Simulation summary

| Compound | Symmetry | System | Functional | Result |
|---|---|---|---|---|
| ordered CdSe0.5S0.5 | P-4m2 | - | DFT (r2SCAN) | enthalpy of formation -0.78 eV/atom |
| BaGaO5ScSr | C2 | - | DFT (r2SCAN) | bulk modulus 117 GPa |
| SrThAs2 | R-3m | temperature: 300, grain: 50 | Boltzmann equation in r²SCAN+rVV10 | directionally averaged lattice thermal conductivity κ_L at 300 K from the r2SCAN phonon BTE 8.65 W/m-K; lowest principal lattice thermal conductivity at 300 K from the phonon Boltzmann equation with r2SCAN force constants 6.07 W/m-K; r2SCAN Boltzmann-transport lattice thermal conductivity anisotropy (highest/lowest direction) at 300 K 1.64; average frequency-normalised phonon linewidth at 300 K (Boltzmann transport, r2SCAN) 0.52 %; ratio of coherence conductivity κ_c to total lattice thermal conductivity κ_L at 300 K (BTE with the r2SCAN functional) 0.71 %; orientationally averaged lattice contribution to the thermal conductivity for a crystallite size of 50 nm at 300 K (vdW-corrected r2SCAN) 4.5 W/m-K |
| AuCu2Se4V | P3_1 | - | DFT (r2SCAN) | shear modulus μ 20 GPa; Young's modulus 51 GPa |